Calculations on a vacancy–W defect pair (VO–WHf) in m-HfO2 (charge -2, spin 1, on the O site with 3 Hf at a mean 2.08 Å, about C1 symmetry, nucleus: Hf with 7 O at 2.05 to 2.26 Å, 3.73 Å from the atom with the most spin) with HSE06 (remark: hardly checked against measurements for such a metal; the ground state is unsure; the isotropic part lacks core polarization) yield a smallest-magnitude principal value of the ¹⁷⁷Hf hyperfine tensor of 5.05 MHz, an intermediate-magnitude principal value of the ¹⁷⁷Hf hyperfine tensor of 5.28 MHz and a ¹⁷⁷Hf principal hyperfine coupling constant (largest in magnitude) of 6.00 MHz.
Calculations on a La–La defect pair (LaZr–LaHf) in ordered Hf0.5Zr0.5O2 (space group #7) (polar orthorhombic phase, Hf and Zr in alternate (001) planes, charge -1, spin 1/2, about C1 symmetry, nucleus: Hf with 7 O at 1.99 to 2.23 Å, 2.21 Å from the atom with the most spin) with HSE06 (remark: this charge is never the stable one; the defect's images may have set the spin's place; the isotropic part lacks core polarization) yield a smallest-magnitude principal value of the ¹⁷⁷Hf hyperfine tensor of -22.5 MHz, an intermediate-magnitude principal value of the ¹⁷⁷Hf hyperfine tensor of -23.6 MHz and a ¹⁷⁷Hf principal hyperfine coupling constant (largest in magnitude) of -25.4 MHz.